First-principles data

[DFT (r2SCAN)] ZrTi3 [P63/mmc], (11-21) surface: work function φ = 3.63 eV
[DFT (r2SCAN)] Sc3Au4Zn2(110) surface [I4/mmm, #139]: work function φ = 4.14 eV
[DFT (r2SCAN)] Fe6Ga2B(110) surface [Fm-3m, #225]: work function φ = 4.39 eV
[DFT (r2SCAN)] Mg2RhCu3(10-11) surface [R-3m, #166]: work function φ = 3.58 eV